Simulation summary

Calculations on La3Se4 (I-43d) with r2SCAN+rVV10 yield a vibrational free energy (50 K) of 20 meV/atom, a vibrational free energy (100 K) of 14 meV/atom, a vibrational free energy (200 K) of -12 meV/atom, a vibrational free energy (298 K) of -50 meV/atom, a vibrational free energy (600 K) of -211 meV/atom and a vibrational free energy (1000 K) of -485 meV/atom.